DFT results

Calculations on MgTaNi14 in P4/mmm with r2SCAN meta-GGA yield a Ta local moment of -0.11 μ_B.

With r2SCAN meta-GGA, we obtain for Np2PuScP4 in P2/m a Pu local moment of 4.57 μ_B.

Calculations on MnWMoO6 in Pc with r2SCAN+U yield a Mn local moment of 4.13 μ_B and a Mo local moment of -1.04 μ_B.

Calculations on CrCo3Ir12 in P4/mmm with r2SCAN meta-GGA yield a Cr local moment of -2.28 μ_B.

Calculations on tetragonal Y$_{4}$CoIn$_{3}$ in P4/mmm, no. 123 with r2SCAN meta-GGA yield a Co local moment of 1.69 μ_B.

Calculations on tetragonal HfTiNi$_{2}$Ge$_{4}$ in P4mm, no. 99 with r2SCAN meta-GGA yield a Hf local moment of 0.04 μ_B, a Ti local moment of 0.17 μ_B and a Ni local moment of 0.45 μ_B.

With r2SCAN meta-GGA, we obtain for monoclinic Na$_{3}$Cr$_{2}$ZrSe$_{6}$ in C2/m, no. 12 a Cr local moment of 3.29 μ_B and a Zr local moment of 0.11 μ_B.

Calculations on orthorhombic FePd$_{3}$ in Imm2, no. 44 with r2SCAN meta-GGA yield a Fe local moment of 3.48 μ_B. In the lab, FePd3 (Cu3Au (L1_2) type, ordered, Pm-3m) shows an ordered moment of 3 μB (for Fe, extrapolated to 0 K, neutron diffraction and magnetization).

Calculations on Ba3BiO6 in R-3 with r2SCAN meta-GGA yield an O local moment of 0.16 μ_B.

Calculations on cubic Ba$_{6}$Sn$_{2}$NS in Fm$\bar{3}$m, no. 225 with r2SCAN+rVV10 yield a Sn local moment of 0.06 μ_B.

Calculations on Y2ZrFe9 in R-3m with r2SCAN meta-GGA yield an Y local moment of -0.49 μ_B and a Zr local moment of -0.79 μ_B.

Calculations on Fe3Ni3Rh2 in Pmmm with r2SCAN meta-GGA yield a Rh local moment of 0.78 μ_B.

Calculations on rhombohedral Y$_{3}$Fe$_{7}$Cu$_{2}$ in R$\bar{3}$m, no. 166 with r2SCAN meta-GGA yield a Cu local moment of 0.07 μ_B.

Calculations on rhombohedral La$_{2}$CuRhO$_{6}$ in R$\bar{3}$, no. 148 with r2SCAN meta-GGA yield a Cu local moment of 0.80 μ_B, a Rh local moment of 0.37 μ_B and an O local moment of 0.12 μ_B.

Calculations on triclinic MnFe$_{4}$Ga in P$\bar{1}$, no. 2 with r2SCAN meta-GGA yield a Mn local moment of 3.43 μ_B and a Ga local moment of -0.12 μ_B.

Calculations on Na3Mn3USe8 in R-3m with r2SCAN meta-GGA yield a Mn local moment of 4.12 μ_B and a U local moment of 1.57 μ_B.

With r2SCAN meta-GGA, we obtain for orthorhombic KEuVO$_{4}$ in Cmcm, no. 63 a Eu local moment of 6.59 μ_B and a V local moment of 0.16 μ_B.

With r2SCAN+U, we obtain for Cs2LiPuCl6 in Fm-3m a Pu local moment of 4.70 μ_B.

Calculations on CdPdRh2O6 in Cmmm with r2SCAN meta-GGA yield a Pd local moment of -0.04 μ_B and a Rh local moment of 0.41 μ_B.

Calculations on monoclinic Ba$_{6}$SnO$_{2}$ in C2/m, no. 12 with r2SCAN+rVV10 yield a Sn local moment of -0.03 μ_B.

With r2SCAN meta-GGA, we obtain for monoclinic CoNi$_{2}$Ir$_{3}$ in C2/m, no. 12 a Co local moment of 2.12 μ_B and a Ni local moment of 0.82 μ_B.

Calculations on monoclinic Ba$_{2}$VSe$_{4}$ in P2$_{1}$/m, no. 11 with r2SCAN+rVV10 yield a V local moment of 0.96 μ_B.

With r2SCAN+rVV10, we obtain for triclinic Y$_{10}$Os$_{2}$Br$_{15}$ in P$\bar{1}$, no. 2 an Os local moment of -0.04 μ_B.

Calculations on Zr3Fe8Al in R3m with r2SCAN meta-GGA yield an Al local moment of -0.14 μ_B.